Computed values

Q: What does LAK give for monoclinic Y$_{3}$Bi$_{5}$Se$_{12}$ (space group Cm, No. 8)?
A: The computed excess of the least direct gap over the band gap in LAK is 0.24 eV.

Q: What does LAK give for CsNa2Au3S3 (space group Pmma)?
A: The computed excess of the least direct gap over the band gap in LAK is 0.02 eV.

Q: What does LAK give for orthorhombic CaMnO$_{3}$ (calcium manganite) (space group Pnma, No. 62)?
A: The computed excess of the least direct gap over the band gap in LAK is 0.04 eV.